Computed values

amorphous SiO₂ with 4.1 OH/nm², reaction Ru(chd)(CO)3 → Ru(chd)(CO)2* + CO (Ru(chd)(CO)3 = tricarbonyl(1,3-cyclohexadiene)ruthenium) at a full inhibitor layer of trimethoxy(propyl)silane (bound by Si(nPr)(OMe)3 + H* → SiC5H13O2* + CH4O; 2.8 per nm²), less one molecule per cell,, 1.45 nm² surface unit cell
functional: r2SCAN+rVV10
remark: an unconfirmed saddle; one patch of a glass that a learned potential made; the slab has a lower form
interatomic distance between the reacting ruthenium and oxygen atoms at the transition state: 2.62 Å
interatomic distance between the reacting ruthenium and carbon atoms at the transition state: 2.75 Å